Simulation summary

WNbSe4 (P-6m2) by PBE+D3(BJ) → unit-cell edge length a 3.348 angstrom, cell parameter along the c axis 12.67 angstrom